Relaxed structures from a DFT study of these cases:
- B on C's site with added H near the interface of SiO2 on the polar faces of 4H-SiC
- B on C's site near the interface of SiO2 on the polar faces of 4H-SiC

They can include metastable forms and reference structures, such as a clean host or a free molecule. Learned potentials proposed many of the starting structures, and made any amorphous part.

A periodic cell (BC90H9O63Si120), relaxed in r2SCAN:
283
Lattice="11.0972 0 0 -0.4268 11.089 0 -0.8096 0.6209 25.9901" pbc="T T T"
C 4.057 4.642 0.495
C 4.925 1.642 0.641
C 3.167 7.631 0.618
C 7.957 1.047 0.726
C 1.881 2.388 0.749
C 0.969 5.307 0.718
C 6.155 6.87 0.691
C 8.272 9.033 0.693
C 2.314 10.566 0.747
C 10.847 0.116 0.756
C 10.009 3.058 0.776
C 7.029 3.896 0.766
C 9.181 6.073 0.802
C 0.179 8.295 0.791
C 5.298 9.823 0.774
Si 3.62 2.906 1.225
Si 2.75 5.86 1.161
Si 6.591 2.181 1.337
Si 5.734 5.137 1.284
Si 7.85 7.327 1.342
Si 4.873 8.092 1.323
Si 1.892 8.824 1.332
Si 7.029 10.327 1.26
Si 1.456 0.667 1.369
Si 0.601 3.585 1.373
Si 8.733 4.324 1.379
Si -0.228 6.591 1.424
Si 9.979 9.505 1.368
Si 4.028 11.049 1.353
Si 9.629 1.37 1.485
C 2.747 5.851 3.116
C 1.465 0.675 3.249
C 6.59 2.158 3.224
C 3.615 2.906 3.153
C 5.724 5.119 3.184
C 7.872 7.326 3.224
C 4.874 8.079 3.207
C 1.901 8.813 3.221
C 9.996 9.527 3.249
C 7.03 10.319 3.181
C 4.03 11.043 3.232
C 9.598 1.395 3.32
C 0.614 3.616 3.252
C 8.731 4.364 3.251
C -0.225 6.579 3.277
Si 3.18 1.186 3.847
Si 5.305 3.395 3.831
Si 2.336 4.134 3.811
Si 7.434 5.601 3.844
Si 4.444 6.349 3.814
Si 1.493 7.08 3.841
Si 6.587 8.578 3.827
Si 6.166 0.436 3.851
Si 0.206 1.903 3.91
Si 8.294 2.64 3.878
Si 10.441 4.851 3.88
Si 9.578 7.811 3.878
Si 3.602 9.314 3.856
Si 0.615 10.033 3.87
Si 8.722 10.758 3.888
C 6.165 0.426 5.744
C 5.308 3.39 5.732
C 2.337 4.136 5.723
C 7.437 5.604 5.735
C 4.449 6.353 5.72
C 1.489 7.084 5.738
C 6.585 8.573 5.727
C 3.179 1.182 5.75
C 0.197 1.906 5.785
C 8.293 2.641 5.758
C 10.438 4.859 5.759
C 9.58 7.815 5.761
C 3.603 9.313 5.752
C 0.618 10.038 5.765
C 8.719 10.763 5.769
Si 1.477 0.677 6.396
Si 9.574 1.404 6.376
Si 6.582 2.148 6.365
Si 3.607 2.904 6.375
Si 0.635 3.638 6.372
Si 8.723 4.37 6.363
Si 5.725 5.121 6.352
Si 2.757 5.855 6.374
Si -0.22 6.588 6.364
Si 7.86 7.335 6.355
Si 4.88 8.077 6.365
Si 1.904 8.808 6.384
Si 10.007 9.54 6.39
Si 7.01 10.286 6.388
Si 4.032 11.036 6.384
C 9.571 1.402 8.249
C 6.579 2.141 8.246
C 8.727 4.37 8.24
C 5.722 5.125 8.236
C -0.217 6.594 8.241
C 7.857 7.342 8.231
C 1.474 0.681 8.287
C 3.605 2.902 8.272
C 0.638 3.64 8.251
C 2.753 5.856 8.273
C 4.881 8.077 8.262
C 1.904 8.811 8.276
C 10.008 9.545 8.274
C 7.009 10.289 8.28
C 4.03 11.036 8.283
Si 10.033 3.118 8.844
Si 6.989 3.872 8.83
Si 9.158 6.126 8.822
Si 7.868 0.929 8.905
Si 4.879 1.674 8.922
Si 1.903 2.413 8.916
Si 4.027 4.625 8.909
Si 1.047 5.358 8.906
Si 6.158 6.844 8.887
Si 3.184 7.58 8.916
Si 0.196 8.312 8.899
Si 8.294 9.054 8.896
Si 5.302 9.797 8.924
Si 2.327 10.536 8.918
Si -0.671 11.276 8.9
C 10.043 3.104 10.706
C 6.982 3.865 10.681
C 9.159 6.131 10.671
C 7.869 0.931 10.815
C 4.879 1.694 10.84
C 1.897 2.422 10.824
C 4.029 4.63 10.815
C 1.044 5.353 10.818
C 6.159 6.844 10.787
C 3.187 7.582 10.824
C 0.195 8.307 10.79
C 8.296 9.05 10.79
C 5.301 9.803 10.834
C 2.324 10.543 10.813
C -0.68 11.282 10.791
Si 8.728 4.368 11.1
Si 1.454 0.688 11.403
Si 9.574 1.433 11.445
Si 6.604 2.18 11.44
Si 5.764 5.104 11.388
Si -0.262 6.572 11.399
Si 7.876 7.307 11.389
Si 1.898 8.812 11.436
Si 10.013 9.548 11.396
Si 7.024 10.282 11.43
Si 3.59 2.926 11.485
Si 0.593 3.632 11.455
Si 2.755 5.859 11.456
Si 4.891 8.074 11.48
Si 4.027 11.062 11.474
C 8.734 4.351 12.824
C 1.403 0.692 13.262
C 5.807 5.07 13.271
C -0.295 6.534 13.302
C 7.896 7.269 13.288
C 1.865 8.781 13.312
C 10.028 9.552 13.268
C 7.074 10.25 13.313
C 9.553 1.455 13.421
C 6.633 2.188 13.376
C 3.553 2.958 13.443
C 0.545 3.631 13.415
C 2.767 5.869 13.362
C 4.914 8.03 13.425
B 4.013 10.982 13.496
Si 7.626 5.439 13.802
Si 8.348 2.896 13.878
Si 10.183 4.803 13.856
Si 4.545 6.282 13.931
Si 1.403 7.07 13.909
Si 9.591 7.813 13.854
Si 0.62 10.042 13.896
Si 8.758 10.765 13.932
Si 6.328 0.427 13.978
Si 3.016 1.244 13.965
Si 0.166 1.886 14.001
Si 5.336 3.404 13.957
Si 2.225 4.217 14.04
Si 6.658 8.514 13.972
Si 3.534 9.155 14.117
H 4.614 0.682 14.382
C 8.709 4.41 15.152
H 1.249 7.118 15.36
O 9.535 7.942 15.488
O 0.684 10.228 15.541
O 6.283 0.424 15.607
O 2.834 1.179 15.611
O 5.498 3.596 15.592
O 4.764 6.131 15.565
O 6.986 8.568 15.606
O 8.754 10.512 15.566
O 0.318 1.642 15.666
O 1.979 4.472 15.663
O 3.277 8.831 15.716
Si 8.486 9.006 16.14
Si 1.463 0.574 16.245
H 8.687 4.446 16.238
Si 5.169 4.881 16.526
H 10.357 1.726 17.1
Si 2.38 5.08 17.12
Si 6.263 0.734 17.177
O 2.403 6.694 17.178
Si 3.042 8.185 17.186
O 7.448 1.803 17.395
O 3.867 4.521 17.417
O 6.267 5.255 17.648
O 4.886 1.438 17.701
O 8.746 8.958 17.71
O 4.513 8.141 17.846
O 1.204 11.494 17.838
O 6.054 10.386 17.909
O 10.019 1.514 17.983
O 2.054 9.074 18.114
O 1.481 4.496 18.331
Si 8.627 2.163 18.432
O 8.767 3.784 18.53
O 8.966 6.492 18.729
Si 5.561 9.037 18.673
Si 8.388 7.994 18.954
Si 1.462 10.323 18.959
Si 4.566 2.184 19.117
O 6.776 8.044 19.057
Si 5.891 5.009 19.248
O 3.004 2.56 19.303
O 5.498 3.452 19.398
Si 8.721 5.08 19.501
Si 1.883 3.656 19.671
H 4.838 5.898 19.727
O 0.046 10.042 19.672
O 8.176 1.473 19.823
O 4.843 9.507 20.03
O 7.235 5.209 20.132
O 5.009 1.117 20.24
O 0.531 2.962 20.237
O 2.504 10.671 20.174
O 9.027 8.616 20.288
O 9.816 4.868 20.665
Si 4.058 10.75 20.676
Si 10.08 9.707 20.84
O 2.433 4.639 20.872
Si 8.672 1.18 21.322
Si -0.508 3.601 21.323
O 9.252 10.997 21.358
O 1.056 6.703 21.741
O 9.523 2.489 21.773
O -0.231 9.028 22.081
O 7.345 0.947 22.238
Si 1.661 5.255 22.168
O 4.503 10.694 22.233
O 0.424 4.228 22.514
Si 0.199 7.636 22.752
Si 5.613 11.534 23.081
O 9.968 6.795 23.192
O 2.546 5.535 23.493
O 5.219 1.583 23.847
O 1.146 7.913 24.042
O 8.831 4.466 24.093
O 4.095 3.708 24.216
O 9.773 2.042 24.322
O 5.086 5.994 24.307
O 3.937 8.187 24.261
O 6.68 8.25 24.271
O 2.382 10.119 24.325
O 8.7 10.388 24.327
O 6.147 10.651 24.311
O -0.005 11.238 24.326
O 2.615 1.588 24.359
Si 9.591 5.882 24.464
Si 3.68 5.188 24.6
Si 4.064 2.215 24.751
Si 5.322 7.519 24.813
Si 2.441 8.564 24.759
Si 7.312 9.676 24.832
Si 1.495 11.322 24.895
Si 9.63 11.632 24.884
Si 8.797 3.13 25.04
O 7.446 2.145 25.317
O -0.093 5.668 25.278
O 8.551 6.773 25.344
H 0.99 3.021 25.643
H 6.251 4.504 25.662
H -0.65 8.87 25.686
H 4.455 10.454 25.672

A periodic cell (BC90H9O63Si120), relaxed in r2SCAN:
283
Lattice="11.0972 0 0 -0.4268 11.089 0 -0.8096 0.6209 25.9901" pbc="T T T"
C 4.058 4.635 0.496
C 4.926 1.635 0.64
C 3.169 7.623 0.619
C 7.957 1.039 0.724
C 1.883 2.38 0.746
C 0.97 5.299 0.717
C 6.156 6.862 0.69
C 8.274 9.024 0.693
C 2.314 10.557 0.746
C 10.848 0.108 0.754
C 10.01 3.05 0.774
C 7.029 3.888 0.765
C 9.18 6.064 0.802
C 0.18 8.287 0.79
C 5.299 9.814 0.772
Si 3.621 2.898 1.225
Si 2.751 5.852 1.161
Si 6.592 2.173 1.336
Si 5.736 5.129 1.284
Si 7.851 7.319 1.342
Si 4.875 8.084 1.323
Si 1.892 8.816 1.331
Si 7.029 10.319 1.258
Si 1.456 0.659 1.367
Si 0.603 3.577 1.371
Si 8.734 4.315 1.378
Si -0.228 6.583 1.422
Si 9.98 9.496 1.367
Si 4.029 11.041 1.351
Si 9.63 1.363 1.483
C 2.747 5.841 3.115
C 1.465 0.667 3.247
C 6.59 2.15 3.223
C 3.615 2.898 3.152
C 0.615 3.607 3.249
C 8.731 4.355 3.25
C 5.725 5.11 3.184
C 7.872 7.317 3.223
C 4.874 8.07 3.206
C 1.901 8.804 3.219
C 9.996 9.519 3.247
C 7.029 10.31 3.178
C 4.03 11.035 3.229
C 9.598 1.387 3.317
C -0.225 6.57 3.276
Si 6.166 0.428 3.849
Si 3.18 1.178 3.846
Si 5.306 3.386 3.832
Si 2.336 4.125 3.811
Si 7.434 5.593 3.844
Si 4.445 6.339 3.813
Si 1.493 7.07 3.839
Si 6.588 8.57 3.825
Si 0.206 1.894 3.907
Si 8.294 2.631 3.878
Si 10.441 4.841 3.878
Si 9.577 7.802 3.876
Si 3.603 9.306 3.854
Si 0.615 10.025 3.867
Si 8.721 10.75 3.884
C 6.164 0.417 5.742
C 3.18 1.173 5.748
C 5.308 3.381 5.734
C 2.338 4.125 5.724
C 7.437 5.595 5.736
C 4.449 6.342 5.718
C 1.489 7.072 5.734
C 6.585 8.565 5.725
C 3.603 9.303 5.748
C 0.196 1.897 5.781
C 8.292 2.631 5.758
C 10.437 4.847 5.756
C 9.579 7.806 5.758
C 0.617 10.03 5.761
C 8.718 10.756 5.763
Si 1.476 0.67 6.392
Si 9.574 1.396 6.376
Si 6.581 2.138 6.369
Si 3.608 2.893 6.378
Si 0.635 3.628 6.372
Si 8.722 4.36 6.363
Si 5.725 5.111 6.354
Si 2.758 5.844 6.373
Si -0.222 6.575 6.356
Si 7.859 7.327 6.354
Si 4.88 8.066 6.361
Si 1.903 8.797 6.377
Si 10.003 9.534 6.382
Si 7.01 10.279 6.383
Si 4.032 11.026 6.382
C 9.572 1.395 8.249
C 8.725 4.358 8.24
C 5.723 5.114 8.239
C -0.22 6.578 8.229
C 7.856 7.333 8.231
C 1.472 0.675 8.279
C 6.576 2.13 8.251
C 3.608 2.889 8.277
C 0.64 3.631 8.251
C 2.756 5.845 8.274
C 4.882 8.064 8.256
C 1.898 8.797 8.268
C 10.001 9.542 8.263
C 7.01 10.283 8.273
C 4.03 11.022 8.279
Si 10.035 3.109 8.845
Si 6.988 3.86 8.835
Si 9.157 6.114 8.818
Si 7.868 0.921 8.908
Si 4.878 1.656 8.936
Si 1.906 2.404 8.92
Si 4.03 4.61 8.915
Si 1.049 5.349 8.903
Si 6.158 6.834 8.888
Si 3.186 7.569 8.908
Si 0.178 8.3 8.87
Si 8.289 9.05 8.892
Si 5.307 9.784 8.913
Si 2.322 10.528 8.904
Si -0.669 11.27 8.9
C 10.048 3.1 10.707
C 6.982 3.852 10.688
C 9.157 6.119 10.667
C 0.151 8.288 10.747
C 7.873 0.926 10.819
C 1.904 2.415 10.828
C 4.035 4.615 10.824
C 1.05 5.348 10.817
C 6.159 6.835 10.794
C 3.183 7.579 10.827
C 8.288 9.048 10.787
C 5.316 9.78 10.81
C 2.307 10.523 10.787
C -0.674 11.28 10.794
C 4.875 1.656 10.859
Si 8.729 4.357 11.103
Si 1.835 8.794 11.341
Si 1.467 0.683 11.417
Si 9.58 1.431 11.449
Si 5.769 5.094 11.396
Si -0.265 6.561 11.39
Si 7.884 7.303 11.383
Si 9.998 9.55 11.386
Si 7.02 10.284 11.44
Si 6.6 2.165 11.453
Si 3.598 2.903 11.506
Si 0.601 3.626 11.457
Si 2.764 5.85 11.456
Si 4.898 8.077 11.471
Si 4.022 10.988 11.481
C 8.752 4.355 12.827
C 1.692 8.778 13.207
C 1.449 0.706 13.278
C 5.826 5.075 13.281
C -0.27 6.543 13.303
C 7.934 7.264 13.281
H 2.629 9.365 13.262
C 9.994 9.57 13.261
C 7.058 10.28 13.328
C 9.575 1.467 13.426
C 6.65 2.204 13.386
C 0.565 3.641 13.415
C 2.795 5.88 13.366
C 3.572 2.958 13.467
C 4.987 8.014 13.452
B 4.035 10.995 13.47
Si 7.647 5.44 13.806
Si 8.365 2.899 13.881
Si 10.202 4.806 13.857
Si 1.431 7.068 13.908
Si 9.616 7.824 13.853
Si 0.559 10.09 13.887
Si 8.734 10.79 13.931
Si 6.238 0.463 13.994
Si 3.139 1.197 14.019
Si 0.202 1.891 13.999
Si 5.352 3.406 13.967
Si 2.249 4.212 14.044
Si 4.571 6.272 13.95
Si 6.738 8.524 13.961
Si 3.957 9.273 14.307
C 8.731 4.419 15.155
H 1.296 7.177 15.356
O 9.565 7.959 15.487
O 0.701 10.229 15.532
O 6.222 0.448 15.627
O 5.522 3.604 15.604
O 4.774 6.133 15.585
O 7.021 8.569 15.605
O 8.764 10.53 15.569
O 2.885 1.164 15.66
O 0.353 1.651 15.667
O 1.984 4.492 15.665
O 3.335 8.839 15.734
Si 8.518 9.023 16.144
Si 1.492 0.577 16.245
H 8.712 4.458 16.241
Si 5.182 4.877 16.542
H 10.371 1.736 17.098
Si 2.391 5.081 17.123
Si 6.255 0.763 17.189
O 2.426 6.7 17.181
Si 3.065 8.183 17.223
O 7.451 1.822 17.396
O 3.874 4.517 17.425
O 4.892 1.464 17.747
O 6.271 5.258 17.671
O 8.774 8.97 17.715
O 1.199 11.49 17.843
O 4.534 8.156 17.872
O 6.06 10.408 17.915
O 10.026 1.531 17.98
O 2.062 9.081 18.111
O 1.486 4.51 18.336
Si 8.632 2.174 18.432
O 8.769 3.795 18.545
O 8.976 6.502 18.733
Si 5.584 9.064 18.691
Si 8.408 8.006 18.958
Si 1.468 10.33 18.966
O 6.796 8.065 19.06
Si 4.565 2.206 19.157
O 2.998 2.569 19.323
Si 5.893 5.03 19.272
O 5.486 3.48 19.446
Si 8.726 5.094 19.511
Si 1.879 3.669 19.68
H 4.846 5.932 19.74
O 0.06 10.041 19.688
O 8.184 1.474 19.82
O 4.868 9.531 20.047
O 7.242 5.232 20.147
O 0.525 2.977 20.241
O 2.518 10.67 20.174
O 5.003 1.141 20.285
O 9.039 8.625 20.297
O 9.819 4.886 20.676
Si 4.066 10.762 20.696
O 2.429 4.653 20.878
Si 10.088 9.716 20.853
Si 8.675 1.187 21.323
Si -0.511 3.613 21.331
O 9.264 11.011 21.363
O 1.051 6.711 21.746
O 9.515 2.503 21.774
O -0.231 9.036 22.099
O 7.348 0.944 22.238
Si 1.658 5.264 22.175
O 4.503 10.692 22.253
O 0.424 4.234 22.522
Si 0.193 7.639 22.761
Si 5.62 11.537 23.089
O 9.963 6.795 23.195
O 2.546 5.546 23.498
O 5.229 1.591 23.851
O 8.832 4.459 24.09
O 1.139 7.907 24.053
O 4.076 3.702 24.21
O 9.774 2.033 24.319
O 5.089 5.984 24.309
O 3.935 8.174 24.261
O 6.677 8.247 24.268
O 2.383 10.108 24.324
O 8.704 10.378 24.325
O 6.154 10.653 24.318
O -0.003 11.231 24.324
O 2.62 1.574 24.354
Si 9.589 5.876 24.464
Si 3.678 5.184 24.602
Si 4.063 2.21 24.75
Si 5.323 7.511 24.813
Si 2.441 8.554 24.762
Si 7.314 9.669 24.833
Si 1.497 11.312 24.894
Si 9.632 11.623 24.882
Si 8.799 3.122 25.038
O 7.449 2.139 25.316
O -0.095 5.661 25.276
O 8.546 6.763 25.344
H 0.992 3.013 25.641
H 6.252 4.496 25.661
H -0.65 8.861 25.685
H 4.454 10.444 25.67

A periodic cell (BC90H9O63Si120), relaxed in r2SCAN:
283
Lattice="11.0972 0 0 -0.4268 11.089 0 -0.8096 0.6209 25.9901" pbc="T T T"
C 4.059 4.637 0.495
C 4.927 1.637 0.638
C 3.169 7.626 0.618
C 7.958 1.042 0.723
C 1.882 2.383 0.747
C 0.97 5.302 0.716
C 6.156 6.864 0.69
C 8.274 9.027 0.693
C 2.314 10.56 0.746
C 10.848 0.11 0.754
C 10.01 3.052 0.774
C 7.03 3.89 0.765
C 9.18 6.067 0.803
C 0.18 8.289 0.79
C 5.3 9.817 0.772
Si 3.622 2.9 1.223
Si 2.751 5.854 1.159
Si 6.592 2.175 1.335
Si 5.736 5.131 1.283
Si 7.851 7.321 1.342
Si 4.875 8.086 1.322
Si 1.893 8.818 1.33
Si 7.03 10.321 1.258
Si 4.03 11.043 1.35
Si 1.456 0.662 1.367
Si 0.602 3.58 1.371
Si 8.734 4.318 1.378
Si -0.228 6.585 1.423
Si 9.98 9.498 1.367
Si 9.63 1.365 1.482
C 2.747 5.843 3.114
C 1.465 0.669 3.247
C 6.591 2.151 3.223
C 3.616 2.899 3.151
C 0.615 3.61 3.249
C 5.725 5.112 3.183
C 7.872 7.319 3.224
C 4.875 8.072 3.206
C 1.901 8.805 3.219
C 9.996 9.521 3.248
C 7.031 10.312 3.179
C 4.031 11.036 3.229
C 9.598 1.388 3.317
C 8.732 4.357 3.251
C -0.226 6.572 3.276
Si 6.167 0.429 3.848
Si 3.181 1.179 3.844
Si 5.306 3.387 3.83
Si 2.336 4.127 3.809
Si 7.434 5.595 3.844
Si 4.445 6.341 3.812
Si 1.493 7.072 3.838
Si 6.588 8.571 3.825
Si 0.206 1.896 3.907
Si 8.295 2.633 3.878
Si 10.441 4.844 3.88
Si 9.578 7.804 3.878
Si 3.603 9.307 3.852
Si 0.615 10.027 3.867
Si 8.723 10.751 3.886
C 6.166 0.418 5.742
C 3.179 1.174 5.747
C 5.309 3.381 5.732
C 2.338 4.127 5.722
C 7.438 5.597 5.737
C 4.449 6.342 5.716
C 1.488 7.072 5.734
C 6.586 8.566 5.725
C 3.603 9.304 5.747
C 0.195 1.899 5.781
C 8.293 2.633 5.759
C 10.438 4.85 5.76
C 9.581 7.808 5.761
C 0.617 10.03 5.762
C 8.721 10.756 5.767
Si 1.475 0.671 6.389
Si 9.574 1.397 6.377
Si 6.582 2.139 6.366
Si 3.607 2.895 6.374
Si 0.635 3.63 6.372
Si 8.723 4.362 6.365
Si 5.726 5.111 6.352
Si 2.758 5.845 6.372
Si -0.221 6.579 6.363
Si 7.861 7.328 6.355
Si 4.88 8.066 6.359
Si 1.902 8.796 6.375
Si 10.007 9.533 6.39
Si 7.013 10.279 6.384
Si 4.032 11.027 6.378
C 6.578 2.13 8.249
C 8.726 4.36 8.244
C 5.723 5.114 8.237
C -0.218 6.583 8.24
C 7.858 7.335 8.232
C 1.47 0.676 8.277
C 9.572 1.395 8.251
C 3.607 2.892 8.272
C 0.639 3.631 8.251
C 2.754 5.845 8.271
C 4.882 8.062 8.253
C 1.9 8.794 8.264
C 10.007 9.538 8.276
C 7.013 10.283 8.275
C 4.027 11.022 8.277
Si 10.034 3.11 8.848
Si 6.988 3.86 8.836
Si 9.157 6.117 8.825
Si 7.869 0.921 8.909
Si 4.878 1.662 8.921
Si 1.905 2.405 8.916
Si 4.029 4.614 8.911
Si 1.048 5.349 8.907
Si 6.16 6.833 8.885
Si 3.184 7.569 8.91
Si 0.192 8.302 8.897
Si 8.293 9.049 8.9
Si 5.31 9.78 8.904
Si 2.313 10.521 8.89
Si -0.671 11.27 8.904
C 10.046 3.099 10.71
C 6.979 3.848 10.69
C 9.155 6.122 10.674
C 7.873 0.927 10.823
C 4.872 1.664 10.848
C 1.903 2.415 10.824
C 4.035 4.619 10.818
C 1.047 5.347 10.818
C 6.163 6.833 10.784
C 3.187 7.571 10.818
C 0.186 8.294 10.788
C 8.293 9.049 10.799
C 5.304 9.784 10.801
C 2.283 10.515 10.773
C -0.677 11.279 10.798
Si 8.727 4.358 11.107
Si 1.459 0.684 11.413
Si 5.768 5.096 11.394
Si -0.264 6.562 11.401
Si 7.878 7.303 11.395
Si 1.886 8.79 11.428
Si 10.014 9.546 11.402
Si 7.023 10.285 11.443
Si 3.966 11.007 11.376
Si 9.582 1.431 11.456
Si 6.601 2.161 11.455
Si 3.594 2.916 11.495
Si 0.599 3.626 11.458
Si 2.759 5.85 11.458
Si 4.895 8.06 11.469
C 8.741 4.348 12.831
H 4.985 10.711 12.812
C 1.474 0.692 13.27
C 5.821 5.078 13.277
C -0.293 6.53 13.304
C 7.903 7.278 13.293
C 1.859 8.768 13.303
C 10.036 9.561 13.273
C 7.055 10.287 13.349
C 9.584 1.459 13.436
C 6.638 2.196 13.4
C 0.563 3.632 13.414
C 2.777 5.868 13.364
C 4.926 8.026 13.417
C 3.577 2.97 13.453
B 4.012 10.949 13.451
Si 7.639 5.445 13.808
Si 8.367 2.896 13.892
Si 10.195 4.799 13.859
Si 4.556 6.283 13.936
Si 1.405 7.062 13.91
Si 9.6 7.82 13.859
Si 0.638 10.05 13.894
Si 8.76 10.775 13.94
Si 3.156 1.223 13.965
Si 0.222 1.88 14.001
Si 5.349 3.42 13.969
Si 2.241 4.214 14.045
Si 6.664 8.529 13.98
Si 6.274 0.482 14.072
Si 3.532 9.137 14.089
C 8.724 4.416 15.158
H 1.253 7.113 15.361
O 9.54 7.949 15.492
O 0.705 10.226 15.54
O 2.944 1.103 15.604
O 5.511 3.607 15.604
O 4.773 6.135 15.571
O 6.99 8.573 15.615
O 8.756 10.522 15.576
O 6.177 0.442 15.67
O 0.41 1.658 15.665
O 1.99 4.475 15.667
O 3.281 8.826 15.695
Si 8.491 9.013 16.146
Si 1.539 0.566 16.23
H 8.706 4.456 16.244
Si 5.174 4.887 16.54
H 10.399 1.746 17.106
Si 2.386 5.087 17.123
Si 6.245 0.761 17.234
O 2.419 6.701 17.178
Si 3.055 8.195 17.173
O 7.45 1.817 17.396
O 3.87 4.524 17.428
O 6.265 5.255 17.67
O 8.747 8.967 17.716
O 4.884 1.469 17.774
O 4.528 8.166 17.833
O 1.244 11.501 17.83
O 10.03 1.534 17.976
O 6.067 10.412 17.951
O 2.069 9.08 18.11
O 1.481 4.509 18.334
Si 8.637 2.176 18.428
O 8.766 3.797 18.542
O 8.964 6.503 18.733
Si 5.564 9.052 18.686
Si 8.39 8.005 18.961
Si 1.476 10.329 18.955
O 6.777 8.057 19.071
Si 4.554 2.209 19.184
O 2.987 2.571 19.338
Si 5.883 5.034 19.272
O 5.475 3.485 19.464
Si 8.717 5.095 19.511
Si 1.869 3.674 19.682
H 4.838 5.941 19.736
O 0.054 10.052 19.661
O 8.185 1.477 19.816
O 4.835 9.515 20.038
O 7.233 5.23 20.146
O 0.513 2.983 20.242
O 2.504 10.673 20.183
O 4.991 1.139 20.306
O 9.036 8.628 20.291
O 9.807 4.888 20.679
Si 4.053 10.752 20.699
Si 10.091 9.721 20.834
O 2.421 4.655 20.881
Si 8.674 1.186 21.319
Si -0.521 3.617 21.333
O 9.267 11.014 21.353
O 1.05 6.713 21.748
O 9.508 2.504 21.777
O -0.224 9.041 22.08
O 7.347 0.937 22.232
Si 1.652 5.265 22.178
O 4.508 10.671 22.254
O 0.415 4.238 22.525
Si 0.193 7.648 22.755
Si 5.618 11.529 23.084
O 9.961 6.807 23.196
O 2.54 5.541 23.502
O 5.222 1.585 23.84
O 1.138 7.919 24.048
O 8.833 4.464 24.09
O 4.087 3.705 24.212
O 9.773 2.037 24.32
O 5.087 5.989 24.307
O 3.935 8.179 24.261
O 6.676 8.25 24.268
O 2.387 10.115 24.326
O 8.705 10.38 24.325
O 6.155 10.658 24.321
O -0.003 11.234 24.324
O 2.617 1.582 24.356
Si 9.589 5.883 24.462
Si 3.679 5.185 24.601
Si 4.065 2.212 24.746
Si 5.322 7.515 24.812
Si 2.441 8.561 24.759
Si 7.315 9.672 24.832
Si 1.497 11.318 24.894
Si 9.632 11.626 24.882
Si 8.799 3.127 25.038
O 7.447 2.143 25.315
O -0.095 5.668 25.276
O 8.545 6.767 25.344
H 0.991 3.015 25.641
H 6.253 4.499 25.661
H -0.65 8.863 25.685
H 4.456 10.447 25.67
